First-principles data

formula  space group  system  theory  workfunction [eV]
Pd5AuGe  P4/mmm  (100) slab, terminated by half a plane of Pd2Au over Pd3Ge  r²SCAN  4.76
LaAuSn  P63mc  (10-12) surface, ending in half a plane of Au over Sn  r²SCAN  3.91
Cu2AlSe2S  Cc  (110) slab, terminated by Cu over Se  r²SCAN  5.48
Ti3CrC2As2  P3m1  (10-10) slab, terminated by As (out of TiCrAs) over 2 Ti (out of Ti2As) and 2 C  r²SCAN  4.59